Computed values

* Ga1 Ir1 O6 Sr1(11-20) surface (space group P312), film thickness 5.1 Å: SevenNet-0 (machine-learned potential) surface energy σ 0.67 J m-2
* Pt1 S1 Se1, 2D sheet: DFT-HSE06 (remark: doubtful) valence band maximum below the vacuum level 6.27 eV
* Mg1 Ti1 Zn2 (space group P4/mmm), Hg atom occupying a Zn lattice site (Hg_Zn), 1/16 substitution: PET-MAD-S 1.6 (machine-learned potential) substitution energy E_sub 0.27 eV
* N6 Zn1 (space group C2): PET-OMAD-S (machine-learned potential) atomic volume 14.4 A^3/atom
* Cl2 H2 Mg1 O1(1 0 0) surface (space group Pnma), film thickness 13.2 Å: TASK electron affinity 0.40 eV
* Ge2Sb4S3Te5 (space group Cm), neutral S-on-Sb antisite (next to 3 S and 3 Te), 42-atom cell, from the pure elements: DFT-HSE06 (remark: doubtful: it includes the strain energy of another functional's geometry) defect formation energy 1.54 eV
* Y3PdZn2 (space group P4/mmm), neutral Zn vacancy, 24-atom cell, from the pure elements: SevenNet-0 (machine-learned potential) defect formation energy 1.13 eV
* Al3 As4 Ga2 Sb1(0 1 0) surface (space group Imm2), film thickness 6.1 Å: HISS valence band maximum below the vacuum level 5.48 eV
* Pb1 S2 Sn1, slab model of the (10-10) surface, ~8 Å thick ({211} of the parent cubic lattice): DFT-HSE06 valence band maximum below the vacuum level 4.60 eV
* Zr4CuAu3AlGa3 (space group R3m): MACE-MPA-0 (machine-learned potential) atomic volume 20.3 A^3/atom
* N3 Ta2 Ti2 (space group Fmmm): DFT-HSE06 average DOS within approximately ±0.4 eV of the Fermi level 0.345 states/eV per atom
* hexagonal close-packed aluminum(10-11) surface, film thickness 10.9 Å: BLYP average DOS within approximately ±0.2 eV of the Fermi level 0.474 states/eV per atom
* La6 N1 O1 Sn2 (space group Fm-3m), Al atom occupying a Sn lattice site (Al_Sn), 1/8 substitution: DFT-r2SCAN lattice parameter along the a axis 10.16 angstrom, average bond length at the dopant site (12 nearest neighbors) 3.565 angstrom, ΔV/V (per-atom volumes) -0.096 %
* Au6 Cr1 Pd2(0 1 0) surface (space group C2/m), film thickness 7.9 Å: DFT-PBEsol (remark: not the ground state) surface energy σ 1.48 J m-2
* Al1 Ga1 S3 (space group Cmc21): DFT (LDA) calculated energy gap 2.44 eV
* Cr2 Nb1 Se6 (space group C2/m): rev-vdW-DF2 average DOS within approximately ±0.4 eV of the Fermi level 0.502 states/eV per atom, near-EF spin polarization 28.78 %, largest local magnetic moment (spin contribution) 2.506 Bohr magnetons
* Cd4 Se2 Te3 Zn1 (space group Cm): PET-OMat-S (machine-learned potential) atomic volume 32.2 A^3/atom
* GeSi4 (space group I41/amd), (001) surface, 20.5 Å film, hydrogen-capped: LAK valence band maximum below the vacuum level 4.99 eV
* Al1 H1 Rb1 Sb1(11-20) surface (space group R3m), film thickness 17.5 Å: DFT-HSE06 surface energy σ 0.38 J m-2
* Ti2Ir2Co2ZnGa (space group P-4m2), Al substituting for Zn, 1 in 4: DFT-r2SCAN substitution energy E_sub -1.46 eV
* MnCo5Ga4 (space group P4/mmm), (110) surface, 6.0 Å film: DFT-HSE06 (remark: doubtful) work function Φ 4.47 eV
* As4 Ni3 Pd1 Sr2 (space group P-4m2), Sb atom occupying an As lattice site (Sb_As) (site 3 of 3), 25% Sb-doped: DFT-HSE06 average DOS within approximately ±0.4 eV of the Fermi level 0.433 states/eV per atom
* Nb1 S5 V1 (space group P21/m), Ta atom occupying a vanadium lattice site (Ta_V), 1/4 substitution: rVV10 (remark: doubtful: the cell isn't fully relaxed) average DOS within approximately ±0.4 eV of the Fermi level 0.292 states/eV per atom, near-EF spin polarization 11.87 %, total spin moment ms of the cell 5.615 Bohr magnetons, largest local magnetic moment (spin contribution) 1.550 Bohr magnetons
* Pt2NiCuAl2 (space group R3m), neutral Al vacancy (site 1 of 2), 24-atom cell: DFT-PBEsol average DOS within approximately ±0.4 eV of the Fermi level 0.652 states/eV per atom